First-principles data

aqueous conversion of [VF2(OH)2(H2O)2]⁻ (distorted octahedral, triplet) to [VF2(OH)2(H2O)]⁻ (trigonal bipyramidal, triplet), water in the balanced reaction taken as liquid by LC-ωPBE-D3(BJ)/SMD//B3LYP-D4 with no outer waters (remark: not checked against measurements) => standard Gibbs free energy change at 25 °C -15.3 kJ/mol
aqueous conversion of [Sc(C2H4NO2)(OH)(H2O)4]⁺ (pentagonal bipyramidal, singlet, ligand bound by 1 amine N and 1 carboxyl O) to [Sc(C2H4NO2)(OH)(H2O)3]⁺ (octahedral, singlet, ligand bound by 1 amine N and 1 carboxyl O), balanced by liquid water; ligand, in any protonation state: glycinate by r2SCAN-D4/SMD//B3LYP-D4 with no outer waters (remark: not checked against measurements) => standard Gibbs free energy change at 25 °C -1.5 kJ/mol
the aqueous conversion of [Ga(C8H4O4)(H2O)4]⁺ (octahedral, singlet, ligand bound by 2 carboxyl O) to [Ga(C8H5O4)(OH)(H2O)3]⁺ (trigonal bipyramidal, singlet, ligand bound by 1 carboxyl O, protonated at carboxyl O), balanced by liquid water; ligand, in any protonation state: phthalate by LC-ωPBE-D3(BJ)/SMD//B3LYP-D4 with no outer waters (remark: not checked against measurements) => standard Gibbs free energy change at 25 °C 15.8 kJ/mol
aqueous conversion of [Cd(C6H5O2)(H2O)4]⁺ (distorted octahedral, singlet, ligand bound by 1 phenolic O and 1 phenolic OH, protonated at coordinated phenolic O) to [Cd(C6H5O2)(H2O)5]⁺ (octahedral, singlet, ligand bound by 1 phenolic O, protonated at phenolic O), balanced by liquid water; ligand, in any protonation state: catecholate by ωB97M-V/SMD//B3LYP-D4 with no outer waters (remark: not checked against measurements) => standard Gibbs free energy change at 25 °C 5.6 kJ/mol